{"formula": "silver zirconium selenide Ag3ZrSe4", "sg": "Fmm2", "xc": "PET-OMat-S (machine-learned potential)", "mean atomic volume [Å³ per atom]": 28}
{"formula": "Rh5Ni2 intermetallic", "sg": "I4/mmm", "xc": "r2SCAN", "average DOS within approximately ±0.4 eV of the Fermi level [states/eV per atom]": 1.284, "spin polarisation in the vicinity of the Fermi level [%]": -16.51, "largest atomic spin magnetic moment [Bohr magnetons]": 0.919}
{"formula": "zirconium titanium nitride ZrTi2N", "sg": "Cmmm", "case": "neutral Zr_{i} center, supercell size: 36 atoms, reference: pure elements", "xc": "TM", "remark": "doubtful: it includes the strain energy of another functional's geometry", "ΔEf [eV]": 5.8}
{"formula": "TiNb3MoNi intermetallic", "sg": "I4/mmm", "xc": "r2SCAN", "density [g/cc]": 8.265, "⟨dNN⟩ [Å]": 2.727, "unit-cell edge length a [Å]": 4.522, "unit-cell parameter c [Å]": 18.91, "average nearest-neighbor distance around Ti (CN = 14) [Å]": 2.928, "average nearest-neighbor distance around Nb (CN = 14) [Å]": 2.950}